Calculations on the reaction C3H9OSi* + H* → C3H10OSi at a full inhibitor layer of (dimethylamino)trimethylsilane (bound by SiMe3(NMe2) + H* → SiC3H9* + C2H7N; 2.8 per nm²) on Cu2O(100) with 5.6 bridging OH/nm² (model of native copper oxide) (cell footprint 1.43 nm²) with transition-state theory on r2SCAN+rVV10 (remark: this method missed its lab check on layers' densities and losses; a lower path may exist; an unconfirmed saddle; with estimated vibrations) yield a common logarithm of the net per-site reaction rate in s⁻¹ at 150 °C, competition from other reactions ignored of -16.0, a common logarithm of the net per-site reaction rate in s⁻¹ at 250 °C, competition from other reactions ignored of -9.3, a common logarithm of the net per-site reaction rate in s⁻¹ at 350 °C, competition from other reactions ignored of -4.8 and a common logarithm of the net per-site reaction rate in s⁻¹ at 450 °C, competition from other reactions ignored of -1.5.